First-principles data

r²SCAN+D4 gives BaSrTe2 in R3m, no. 160 a calculated band gap of 2.1 eV.
HSE12s predicts that the (010) Co4Ni surface in Immm, no. 71 (film thickness 7.0 Å) has a calculated band gap of 0.0 eV.
DFT (LDA) gives the (101) Pu2Pd2In surface in P4/mbm, no. 127 (film thickness 3.5 Å) (remark: not the ground state) a calculated band gap of 0.0 eV.
DFT-PBEsol gives Pd4AuIn in C2/m a calculated band gap of 0.0 eV.
optB86b-vdW gives PbBPO5 in P3221 a calculated band gap of 4.4 eV.
HSE06+D3 gives a 2D form of SiTe in Cmc21, no. 36 (2-layer) a calculated band gap of 1.2 eV. In the lab, bulk SiTe (amorphous) shows an optical gap of 1.24 eV (mobility edge to mobility edge transition, pump-probe reflectivity).
DFT-HSE06 predicts that the (11-20) CdZn4Se4Te surface in R3m, no. 160 (film thickness 8.2 Å) has a calculated band gap of 2.4 eV.
DFT-HSE06 predicts that the (10-10) surface of ZrNi3Ge2 in P63/mmc (10.3 Å film) has a calculated band gap of 0.0 eV.
DFT-HSE06 predicts that the (110) surface of CaCuO2 in Cmmm (13.5 Å film) has a calculated band gap of 0.0 eV. In the lab, bulk CaCuO2 (P4/mmm) shows a band gap of 1.5 eV.
B3LYP gives Sn2SeSC2N2F2 in Pmn21, no. 31 a calculated band gap of 3.8 eV.
DFT-PBEsol predicts that the (001) Sc6Rh5Ge surface in Immm, no. 71 (film thickness 6.8 Å) has a calculated band gap of 0.0 eV.
DFT-r2SCAN gives SbAgSe2 in R-3m, no. 166 (remark: doubtful: the gap is so narrow that the bands may be crossed or inverted) a calculated band gap of 0.0 eV. In experiments on SbAgSe2 (Fm-3m), the band gap is 0.58 eV (298 K).